double perovskite MgLa2GeO6, under biaxial strain of -2% in the (0001) plane by HSE06 -> me* 0.92 m0
CuInSn6 (R-3, no. 148), -3.6% [1-100] uniaxial strain, lateral dimensions fixed by HSE06 -> D(E) averaged from about 0.2 eV below to about 0.2 eV above EF 0.477 states/eV per atom, stress along the uniaxial loading direction (positive for tension) -2.852 GPa
IrRhGa4 (P4/mmm) by r2SCAN -> ΔEf -0.47 eV per atom
IrAgCu2Al4 (P3m1, no. 156), +1.6% strain applied along the [0001] axis by HSEsol -> theoretical energy band gap 0.00 eV